When an In atom (bonded to 6 O; 3.76 Å from the defect) at an O vacancy holding one H (charge -1; as H on metal; the missing O was bonded to 2 In and 1 Ga; nearest metals In at 1.8 Å, In at 1.8 Å, Ga at 2.1 Å, In at 3.1 Å and Ga at 3.2 Å) in amorphous In-Ga-Zn-O (In:Ga:Zn = 4:2:3) is calculated with HSE06 on r2SCAN geometries (remark: such values missed their lab check, which had only other elements; a learned potential made the glass; it may ionize in a larger cell; metals trap two of the electrons, and in HSE06 such forms are almost never as stable as charge +1), the quadrupole coupling C_Q of ¹¹⁵In is -132 MHz.
When an In atom (bonded to 6 O; 2.52 Å from the defect) at an O vacancy holding one H (charge +1; as H on metal; the missing O was bonded to 4 In; nearest metals In at 2.3 Å, In at 2.4 Å, In at 2.5 Å, In at 2.5 Å and In at 3.0 Å) in amorphous In₂O₃ (a-In₂O₃) is calculated with HSE06 on r2SCAN geometries (remark: such values missed their lab check, which had only other elements; a learned potential made the glass), the quadrupole coupling C_Q of ¹¹⁵In is 184 MHz.
When an In atom (bonded to 6 O; 2.18 Å from the defect) at an O vacancy with one H 3.7 Å away (charge +1; as H on metal; the missing O was bonded to 3 In and 2 Zn; the metals nearest to the vacant site are Zn at 2.2 Å, In at 2.2 Å, In at 2.3 Å, In at 2.5 Å and Zn at 2.5 Å) in amorphous In-Ga-Zn-O (In:Ga:Zn = 2:1:3) is calculated with HSE06 on r2SCAN geometries (remark: such values missed their lab check, which had only other elements; a learned potential made the glass), the quadrupole coupling C_Q of ¹¹⁵In is 145 MHz.
We ran r2SCAN with semicore states on an In atom (bonded to 5 O at 2.02 to 2.25 Å) in amorphous In-Zn oxide (In:Zn = 1:5) (defect-free, quenched sample 3) (remark: such values missed their lab check, which had only other elements; a learned potential made the glass) and found that its quadrupole coupling C_Q of ¹¹⁵In is -188 MHz.
We ran HSE06 on r2SCAN geometries on an In atom (bonded to 6 O; 2.71 Å from the defect) at interstitial H (charge +1; as a hydroxyl; nearest metals In at 2.7 Å, In at 2.8 Å, Zn at 2.8 Å, In at 2.9 Å and In at 3.1 Å) in amorphous In-Zn mixed oxide with a molar In-to-Zn ratio of 2:1 (remark: such values missed their lab check, which had only other elements; a learned potential made the glass) and found that its quadrupole coupling C_Q of ¹¹⁵In is -273 MHz.
We ran LAK on r2SCAN geometries on an In atom (bonded to 5 O; 3.01 Å from the defect) at interstitial H (charge +1; as a hydroxyl; nearest metals In at 2.5 Å, In at 2.6 Å, In at 2.8 Å, Ga at 2.9 Å and In at 3.0 Å) in amorphous In-Ga mixed oxide with a molar In-to-Ga ratio of 2:1 (remark: such values missed their lab check, which had only other elements; a learned potential made the glass; includes a lasting rearrangement of the glass) and found that its quadrupole coupling C_Q of ¹¹⁵In is -143 MHz.
We ran LAK on r2SCAN geometries on an In atom (bonded to 6 O at 2.12 to 2.24 Å) in amorphous In-Ga-Zn-O (In:Ga:Zn = 1:4:1) (pristine, quenched model 8) (remark: such values missed their lab check, which had only other elements; a learned potential made the glass) and found that its quadrupole coupling C_Q of ¹¹⁵In is -58 MHz.
When an In atom (bonded to 5 O at 2.02 to 2.25 Å) in amorphous In-Ga-Zn-O (In:Ga:Zn = 1:2:1) (pristine, quenched model 6) is calculated with r2SCAN with semicore states (remark: such values missed their lab check, which had only other elements; a learned potential made the glass), the quadrupole coupling C_Q of ¹¹⁵In is -248 MHz.
We ran r2SCAN with semicore states on an In atom (bonded to 6 O at 2.00 to 2.61 Å) in amorphous In-Ga oxide (In:Ga = 1:2) (defect-free, quenched sample 7) (remark: such values missed their lab check, which had only other elements; a learned potential made the glass) and found that its quadrupole coupling C_Q of ¹¹⁵In is -364 MHz.
We ran LAK on r2SCAN geometries on an In atom (bonded to 6 O; 3.69 Å from the defect) at interstitial H (charge -1; as H on metal; nearest metals In at 1.9 Å, In at 2.0 Å, Zn at 2.3 Å, Zn at 2.8 Å and In at 3.2 Å) in amorphous In-Ga-Zn-O (In:Ga:Zn = 3:1:2) (remark: such values missed their lab check, which had only other elements; a learned potential made the glass; usually not the lowest form at this charge) and found that its quadrupole coupling C_Q of ¹¹⁵In is 336 MHz.
When an In atom (bonded to 4 O at 2.06 to 2.09 Å) in amorphous In-Zn mixed oxide with a molar In-to-Zn ratio of 1:1 (pristine, quenched model 5) is calculated with r2SCAN with semicore states (remark: such values missed their lab check, which had only other elements; a learned potential made the glass), the quadrupole coupling C_Q of ¹¹⁵In is -234 MHz.
We ran HSE06 on r2SCAN geometries on an In atom (bonded to 6 O; 3.62 Å from the defect) at interstitial H (charge +1; as a hydroxyl; nearest metals Zn at 2.5 Å, In at 2.8 Å, In at 2.9 Å, In at 3.0 Å and In at 3.0 Å) in amorphous In-Ga-Zn-O (In:Ga:Zn = 10:1:1) (remark: such values missed their lab check, which had only other elements; a learned potential made the glass; the structure isn't a minimum in HSE06; includes a lasting rearrangement of the glass) and found that its quadrupole coupling C_Q of ¹¹⁵In is 123 MHz.